Calculated properties

amorphous indium-gallium oxide (2:1 In:Ga), O atom (bonded to 3 In; 2.93 Å from the defect) at an O vacancy (charge +2; the missing O was bonded to 2 In and 1 Ga; nearest metals Ga at 1.8 Å, In at 2.5 Å, In at 2.6 Å, In at 2.9 Å and In at 3.4 Å) by HSE06 on r2SCAN geometries (remark: such values missed their lab check; a learned potential made the glass; includes a lasting rearrangement of the glass) => quadrupole coupling C_Q of ¹⁷O -4.49 MHz